Simulation summary

According to HLE16, ScNbO$_4$ in Cmmm (+1.6% [100] uniaxial strain) has a mean high-frequency relative permittivity of 5.726 and a directionally averaged long-wavelength refractive index of 2.393.
According to SevenNet-l3i5 (machine-learned potential), Au$_2$CdZn in P4/mmm (remark: doubtful: it relaxed to a cell whose proportions differ from the given one's by over 8%) has a volume per atom of 18 Å^3/atom.